| Crystal | System | Functional | Remark | Result |
|---|---|---|---|---|
| thermal ALD recipe for IrAl that doses Ir(acac)3 first, Al(CH₃)₂Cl second and H₂ last onto (110)-oriented, Al/Ir-terminated IrAl | doses: 10 Pa for 2 s then 100 Pa for 10 s then 100 Pa for 10 s, with 5 s purges, acac: acetylacetonate | a mean-field microkinetic model on optB88-vdW//rev-vdW-DF2 (worse than guessing on published processes) | this model missed its lab check; the model has no sink for the precursor's carbon, so any that stays limits growth; some by-products' volatility is assumed; saturation is unsure, as dense layers rebuild the surface; no growth of IrAl, with solid Al2O3 favoured; that may be false, as this functional puts deposition too far uphill; not yet steady | net number of Al atoms deposited per unit area per cycle at 200 °C 0.061 atoms/nm²; net number of Ir atoms deposited per unit area per cycle at 200 °C 0.0096 atoms/nm² |
| thermally activated (plasma-free) ALD of Al₃Ta on Al₃Ta(110) with Al termination, half-cycles in the order TaCl₅, Al(C₂H₅)₃ | doses: 10 Pa for 2 s then 100 Pa for 10 s, with 5 s purges | a mean-field microkinetic model on RPBE//rev-vdW-DF2 (worse than guessing on published processes) | this model missed its lab check; saturation is unsure, as dense layers rebuild the surface; no growth of Al3Ta, with solid Ta2C favoured; that may be false, as this functional puts deposition too far uphill | net number of Al atoms deposited per unit area per cycle at 100 °C 0.00 atoms/nm²; net number of Ta atoms deposited per unit area per cycle at 100 °C 0.00 atoms/nm² |
| thermal ALD of RuAl on Al-terminated RuAl(100) from Ru(EtCp)2, then AlH(CH3)2 | doses: 10 Pa for 2 s then 100 Pa for 10 s, with 5 s purges | a mean-field microkinetic model on r2SCAN+rVV10//rev-vdW-DF2 (worse than guessing on published processes) | this model missed its lab check; depends on steps whose barriers are unknown; the model has no sink for the precursor's carbon, so any that stays limits growth; no growth of RuAl, with solid C favoured; that may be false, as this functional puts deposition too far uphill | net number of Al atoms deposited per unit area per cycle at 200 °C 0.00 atoms/nm²; net number of Ru atoms deposited per unit area per cycle at 200 °C 0.00 atoms/nm² |
| thermally driven atomic layer deposition of TiAl on (110)-oriented, aluminum-terminated gamma TiAl via successive TiBr₄, AlCl₃ and H₂ exposures | doses: 10 Pa for 2 s then 100 Pa for 10 s then 100 Pa for 10 s, with 5 s purges | a mean-field microkinetic model on RPBE//rev-vdW-DF2 (worse than guessing on published processes) | this model missed its lab check; saturation is unsure, as dense layers rebuild the surface; no growth of TiAl; that may be false, as this functional puts deposition too far uphill | net number of Al atoms deposited per unit area per cycle at 100 °C -0.019 atoms/nm²; net number of Ti atoms deposited per unit area per cycle at 100 °C -0.019 atoms/nm² |
| thermal ALD of Al3Ti on Al-terminated Al3Ti(110) from Ti(N(CH3)2)4, then AlH3(N(CH3)3) | doses: 10 Pa for 2 s then 100 Pa for 10 s, with 5 s purges | a mean-field microkinetic model on RPBE//rev-vdW-DF2 (worse than guessing on published processes) | this model missed its lab check; the model has no sink for the precursor's carbon, so any that stays limits growth; some by-products' volatility is assumed; saturation is unsure, as dense layers rebuild the surface; the cycles deposit an excess of the co-reactant's metal; the co-reactant alone keeps depositing its own metal | net number of Al atoms deposited per unit area per cycle at 400 °C 720000 atoms/nm²; net number of Ti atoms deposited per unit area per cycle at 400 °C 0.00 atoms/nm² |
| thermal ALD of RhAl on Al/Rh-terminated RhAl(110) from RhCp(CO)2, then AlCl3, then H2 | doses: 10 Pa for 2 s then 100 Pa for 10 s then 100 Pa for 10 s, with 5 s purges | a mean-field microkinetic model on optB88-vdW//rev-vdW-DF2 (worse than guessing on published processes) | this model missed its lab check; the model has no sink for the precursor's carbon, so any that stays limits growth; no growth of RhAl, with solid C favoured; that may be false, as this functional puts deposition too far uphill; not yet steady | net number of Al atoms deposited per unit area per cycle at 100 °C 0.00 atoms/nm²; net number of Rh atoms deposited per unit area per cycle at 100 °C 0.00 atoms/nm² |
| thermal AB-cycle ALD of CoAl (A = CoCl₂, B = Al(CH₃)₃) on Al/Co-terminated CoAl(110) | doses: 10 Pa for 2 s then 100 Pa for 10 s, with 5 s purges | a mean-field microkinetic model on rev-vdW-DF2 (worse than guessing on published processes) | this model missed its lab check; growth from the precursor alone may be false; no growth of CoAl, with solid C favoured; that may be false, as this functional puts deposition too far uphill; growth may be false, as a reactant would probably just condense | net number of Al atoms deposited per unit area per cycle at 100 °C 0.00 atoms/nm²; net number of Co atoms deposited per unit area per cycle at 100 °C 0.00 atoms/nm²; net number of Al atoms deposited per unit area per cycle at 200 °C 0.00 atoms/nm²; net number of Co atoms deposited per unit area per cycle at 200 °C 0.00 atoms/nm² |
| thermal ALD recipe for NiAl that doses Ni(acac)2 first, Al(CH₃)₃ second and H₂ last onto (110)-oriented, Al/Ni-terminated NiAl | doses: 10 Pa for 2 s then 100 Pa for 10 s then 100 Pa for 10 s, with 5 s purges, acac: acetylacetonate | a mean-field microkinetic model on rev-vdW-DF2 (worse than guessing on published processes) | this model missed its lab check; the model has no sink for the precursor's carbon, so any that stays limits growth; saturation is unsure, as dense layers rebuild the surface; self-limited growth, off the film's composition, with solid Al2O3 favoured; not yet steady | net number of Al atoms deposited per unit area per cycle at 100 °C 0.00 atoms/nm²; net number of Ni atoms deposited per unit area per cycle at 100 °C 0.27 atoms/nm² |
| thermal ALD of CuAl2 on Al-terminated θ-CuAl2(001) from [CuCl]3, then Al(CH3)2Cl, then H2 | doses: 10 Pa for 2 s then 100 Pa for 10 s then 100 Pa for 10 s, with 5 s purges | a mean-field microkinetic model on optB88-vdW//rev-vdW-DF2 (worse than guessing on published processes) | this model missed its lab check; growth from the precursor alone may be false; saturation is unsure, as dense layers rebuild the surface; self-limited growth, off the film's composition | net number of Al atoms deposited per unit area per cycle at 100 °C 0.00 atoms/nm²; net number of Cu atoms deposited per unit area per cycle at 100 °C 0.35 atoms/nm² |
| thermal ALD of Al3Sc on Al/Sc-terminated Al3Sc(111) from Sc(MeCp)3, then Al(CH3)3, then H2 | doses: 10 Pa for 2 s then 100 Pa for 10 s then 100 Pa for 10 s, with 5 s purges | a mean-field microkinetic model on r2SCAN+rVV10//rev-vdW-DF2 (worse than guessing on published processes) | this model missed its lab check; growth from the precursor alone may be false; the precursor already loosens a ligand as it lands; the model has no sink for the precursor's carbon, so any that stays limits growth; no growth of Al3Sc, with solid C favoured; that may be false, as this functional puts deposition too far uphill; not yet steady | net number of Al atoms deposited per unit area per cycle at 200 °C 0.27 atoms/nm²; net number of Sc atoms deposited per unit area per cycle at 200 °C 0.00 atoms/nm² |